Computed values

HSE06 predicts that CdNa₂SiSe₃S (#8) has an enthalpy of formation of -0.91 eV per atom.
r2SCAN+rVV10 gives the neutral gold vacancy (V_Au) in intermetallic Nb₇Au (#123) (32-atom host supercell) a D(E) averaged from about 0.4 eV below to about 0.4 eV above EF of 0.920 states/eV per atom.